First-principles data

Compound & Space group & Case & Theory & Remark & Result \\
\hline
α-GeSe & - & arsenic substituting for selenium & hybrid DFT (HSE06) & - & distance from the As atom to its nearest neighbour, Se (charge +1) 2.49 Å; displacement of the As atom from the lattice site (charge +1) 0.64 Å \\
MgZnSe2 & P-4m2, no. 115 & arsenic in an interstitial position, chemically ordered alloy & DD-RSH-CAM & the guest may have taken a host atom's site & distance from the As atom to its nearest neighbour, Se (charge +3) 2.39 Å; distance from the As atom to its nearest neighbour, Se (charge +2) 2.40 Å \\